RPBE predicts that Cd substituting for Al (next to 1 Al and 3 S) in a sheet of Al2SeS (12.5% Cd) (remark: doubtful) has an E_vac − E_CBM of 5.97 eV. LDA predicts that a two-dimensional crystal of MoSeS (#12) (1 ML) has an E_vac − E_CBM of 4.27 eV.